Simulation summary

orthorhombic Zr<sub>2</sub>HfTiO<sub>8</sub> [Immm] was studied in B3LYP (remark: doubtful: it includes the strain energy of another functional's geometry), where its energy of mixing ΔE<sub>mix</sub> (reference states: ZrTiO<sub>4</sub> and ZrHfO<sub>4</sub>, both in space group Cmmm) equals 3.363 meV/atom.